OFR2 run on orthorhombic Zr5Si2As (space group Fmmm), point defect W_Zr (4-fold site), 1 in every 20 substituted finished: N(E) within ~0.4 eV of EF = 0.759 states/eV per atom
DFT (r2SCAN) run on tetragonal SrRu2SiP (space group I4mm), point defect Cu_Ru, 1 in every 10 substituted (remark: doubtful: it includes the strain energy of another functional's geometry) finished: substitutional energy = 1.24 eV
MS1 run on MgZn5S5Se (space group P3m1), Bi substituting for Se, 1 in 4 (remark: doubtful: the moment doesn't fit the electron count, so bands are partly filled on this k-mesh) finished: cell spin magnetic moment = 0.556 μ_B, maximum atom-resolved spin moment = 0.158 μ_B
HSEsol run on monoclinic Hf2N2O (space group C2/m) finished: calculated band gap Eg = 3.04 eV